r²SCAN-D4//ωB97X-D3(BJ) predicts that the gas-phase ion-pair formation e⁻ + YEt2(OH) → YEt2⁺ + OH⁻ + e⁻ (remark: not checked against measurements) has a reaction threshold energy from thermochemistry at 0 K of 8.85 eV. CCSD(T)//ωB97X-D3(BJ) predicts that the gas-phase ion-pair formation e⁻ + Ti(vinyl)4 → Ti(vinyl)3⁺ + C2H3⁻ + e⁻ (remark: not checked against measurements) has a reaction threshold energy from thermochemistry at 0 K of 8.18 eV. ωB97M-V//ωB97X-D3(BJ) predicts that the gas-phase dissociative ionization e⁻ + SbCl3(NHMe2) → SbCl2(NHMe2) + Cl⁺ + 2 e⁻ (remark: not checked against measurements) has a reaction threshold energy from thermochemistry at 0 K of 16.50 eV. ωB97M-V//ωB97X-D3(BJ) predicts that the gas-phase dissociative electron attachment e⁻ + CrO2(OiPr)2 → CrO(OiPr)2⁻ + O (remark: not checked against measurements; the double hybrid and the other functionals disagree) has a reaction threshold energy from thermochemistry at 0 K of 2.25 eV. PBE0-D3(BJ)//ωB97X-D3(BJ) gives the gas-phase ion-pair formation e⁻ + TaCl4(Me-amd) → TaCl3(Me-amd)⁺ + Cl⁻ + e⁻ (Me-amd: N,N'-dimethylacetamidinato) (remark: not checked against measurements) a reaction threshold energy from thermochemistry at 0 K of 6.27 eV. CCSD(T)//ωB97X-D3(BJ) gives the gas-phase dissociative ionization e⁻ + GeCl2(OiPr) → GeCl2 + OiPr⁺ (rearranged) + 2 e⁻ (remark: not checked against measurements) a reaction threshold energy from thermochemistry at 0 K of 7.54 eV. PBE0-D3(BJ)//ωB97X-D3(BJ) predicts that the gas-phase dissociative electron attachment e⁻ + Zr(NMe2)3(SMe) → Zr(NMe2)2(SMe)⁻ + NMe2 (remark: not checked against measurements; a ground state's spin is unsure) has a reaction threshold energy from thermochemistry at 0 K of 3.55 eV. r²SCAN-D4//ωB97X-D3(BJ) predicts that the gas-phase dissociative ionization e⁻ + Te(NH2)(NEt2) → Te(NEt2)⁺ + NH2 + 2 e⁻ (remark: not checked against measurements; a ground state's spin is unsure) has a reaction threshold energy from thermochemistry at 0 K of 9.19 eV. r²SCAN-D4//ωB97X-D3(BJ) predicts that the gas-phase ion-pair formation e⁻ + Pt(NH2)(acac) → Pt(acac)⁺ + NH2⁻ + e⁻ (acac: acetylacetonato) (remark: not checked against measurements) has a reaction threshold energy from thermochemistry at 0 K of 10.05 eV. B2GP-PLYP-D3(BJ)//ωB97X-D3(BJ) gives the gas-phase dissociative ionization e⁻ + MnCp(C2H4)(CO)2 → Mn(C2H4)(CO)2⁺ + Cp + 2 e⁻ (remark: not checked against measurements; the double hybrid and the other functionals disagree) a reaction threshold energy from thermochemistry at 0 K of 11.50 eV. ωB97M-V//ωB97X-D3(BJ) gives the gas-phase ion-pair formation e⁻ + Y(NMe2)2(OH) → Y(NMe2)(OH)⁺ + NMe2⁻ + e⁻ (remark: not checked against measurements) a reaction threshold energy from thermochemistry at 0 K of 8.35 eV. CCSD(T)//ωB97X-D3(BJ) predicts that the gas-phase ion-pair formation e⁻ + BMe2(CH2tBu) → BMe(CH2tBu)⁺ + CH3⁻ + e⁻ (remark: not checked against measurements) has a reaction threshold energy from thermochemistry at 0 K of 10.05 eV. B2GP-PLYP-D3(BJ)//ωB97X-D3(BJ) gives the gas-phase ion-pair formation e⁻ + PdH(hfac) → PdH⁺ + hfac⁻ + e⁻ (hfac: hexafluoroacetylacetonato) (remark: not checked against measurements) a reaction threshold energy from thermochemistry at 0 K of 7.50 eV. ωB97M-V//ωB97X-D3(BJ) gives the gas-phase dissociative electron attachment e⁻ + MnCp(CO)2(N2) → MnCp(CO)2⁻ + N2 (remark: not checked against measurements; the double hybrid and the other functionals disagree) a reaction threshold energy from thermochemistry at 0 K of -0.41 eV. PBE0-D3(BJ)//ωB97X-D3(BJ) predicts that the gas-phase dissociative ionization Nb(tBu)F$_4$ + e⁻ → NbF$_4$⁺ + tBu + 2 e⁻ (remark: not checked against measurements) has a reaction threshold energy from thermochemistry at 0 K of 10.07 eV. PBE0-D3(BJ)//ωB97X-D3(BJ) gives the gas-phase dissociative ionization e⁻ + ZrCl(NMe2) → ZrCl + NMe2⁺ (rearranged) + 2 e⁻ (remark: not checked against measurements; a ground state's spin is unsure) a reaction threshold energy from thermochemistry at 0 K of 9.80 eV. r²SCAN-D4//ωB97X-D3(BJ) predicts that the gas-phase dissociative electron attachment e⁻ + NbPhF4 → NbF4 + Ph⁻ (remark: not checked against measurements) has a reaction threshold energy from thermochemistry at 0 K of 1.95 eV. CCSD(T)//ωB97X-D3(BJ) predicts that the gas-phase dissociative electron attachment e⁻ + GaMe3(NCMe) → GaMe2(NCMe) + CH3⁻ (NCMe: acetonitrile) (remark: not checked against measurements) has a reaction threshold energy from thermochemistry at 0 K of 3.29 eV. PBE0-D3(BJ)//ωB97X-D3(BJ) gives the gas-phase dissociative ionization e⁻ + Pd(MeCp)(allyl) → Pd(MeCp) + allyl⁺ + 2 e⁻ (remark: not checked against measurements) a reaction threshold energy from thermochemistry at 0 K of 11.14 eV. PBE0-D3(BJ)//ωB97X-D3(BJ) gives the gas-phase dissociative ionization e⁻ + CoEt(CO)4 → CoEt(CO)3 + CO⁺ + 2 e⁻ (remark: not checked against measurements) a reaction threshold energy from thermochemistry at 0 K of 15.00 eV. PBE0-D3(BJ)//ωB97X-D3(BJ) gives the gas-phase ion-pair formation e⁻ + Al(OH)(Me-amd)2 → Al(Me-amd)2⁺ + OH⁻ + e⁻ (Me-amd: N,N'-dimethylacetamidinato) (remark: not checked against measurements) a reaction threshold energy from thermochemistry at 0 K of 7.51 eV. B2GP-PLYP-D3(BJ)//ωB97X-D3(BJ) gives the gas-phase ion-pair formation e⁻ + Pt(OH)(dmap) → Pt(dmap)⁺ + OH⁻ + e⁻ (dmap: 1-dimethylamino-2-propoxo) (remark: not checked against measurements) a reaction threshold energy from thermochemistry at 0 K of 8.53 eV. PBE0-D3(BJ)//ωB97X-D3(BJ) predicts that the gas-phase dissociative ionization e⁻ + BMe2(OPh) → BMe2⁺ + OPh + 2 e⁻ (remark: not checked against measurements) has a reaction threshold energy from thermochemistry at 0 K of 10.93 eV. CCSD(T)//ωB97X-D3(BJ) predicts that the gas-phase dissociative electron attachment e⁻ + YEt2(OH) → YEt2⁻ (rearranged) + OH (remark: not checked against measurements) has a reaction threshold energy from thermochemistry at 0 K of 4.59 eV. B2GP-PLYP-D3(BJ)//ωB97X-D3(BJ) predicts that the gas-phase dissociative electron attachment e⁻ + Se(NH2)(NHtBu) → Se(NHtBu)⁻ + NH2 (remark: not checked against measurements) has a reaction threshold energy from thermochemistry at 0 K of 0.82 eV. B2GP-PLYP-D3(BJ)//ωB97X-D3(BJ) predicts that the gas-phase dissociative ionization e⁻ + Hf(OMe)3(OSiMe3) → Hf(OMe)2(OSiMe3)⁺ (rearranged) + OCH3 + 2 e⁻ (remark: not checked against measurements) has a reaction threshold energy from thermochemistry at 0 K of 10.74 eV. CCSD(T)//ωB97X-D3(BJ) gives the gas-phase dissociative ionization e⁻ + SnCl3(NHMe) → SnCl3⁺ + NHMe + 2 e⁻ (remark: not checked against measurements) a reaction threshold energy from thermochemistry at 0 K of 11.50 eV. B2GP-PLYP-D3(BJ)//ωB97X-D3(BJ) gives the gas-phase dissociative ionization e⁻ + PdCp2 → PdCp + Cp⁺ + 2 e⁻ (remark: not checked against measurements; a ground state's spin is unsure; a structure keeps a stray imaginary mode) a reaction threshold energy from thermochemistry at 0 K of 10.85 eV. PBE0-D3(BJ)//ωB97X-D3(BJ) predicts that the gas-phase ion-pair formation e⁻ + YCp2(SH) → YCp2⁺ + SH⁻ + e⁻ (remark: not checked against measurements) has a reaction threshold energy from thermochemistry at 0 K of 6.74 eV. B2GP-PLYP-D3(BJ)//ωB97X-D3(BJ) predicts that the gas-phase ion-pair formation e⁻ + Ir(NMe2) → Ir⁻ + NMe2⁺ (rearranged) + e⁻ (remark: not checked against measurements) has a reaction threshold energy from thermochemistry at 0 K of 7.17 eV. B2GP-PLYP-D3(BJ)//ωB97X-D3(BJ) predicts that the gas-phase ion-pair formation e⁻ + Ti(SiH3)(NMe2)3 → Ti(SiH3)(NMe2)2⁻ + NMe2⁺ (rearranged) + e⁻ (remark: not checked against measurements) has a reaction threshold energy from thermochemistry at 0 K of 8.94 eV. r²SCAN-D4//ωB97X-D3(BJ) predicts that the gas-phase ion-pair formation e⁻ + P(iPr)3 → P(iPr)2⁻ + iPr⁺ + e⁻ (remark: not checked against measurements) has a reaction threshold energy from thermochemistry at 0 K of 9.01 eV.